Compound	Space group	System	Theory	Theoretical energy gap [eV]
Ba$_{2}$Bi$_{2}$Sr	P$\bar{3}$m1	-	r²SCANh	0.80
MgTi	P4/nmm	(101) facet, 16.4 Å film	HSE	0.00